[HSE] AlMg30CuO32 in P4/mmm: ε_inf = 3.04, refr. index = 1.74, birefringence magnitude = 0.001, electronic zero-frequency reflectivity R(0) = 0.073, high-frequency polarizability α∞ = 57.4 Å³ per formula unit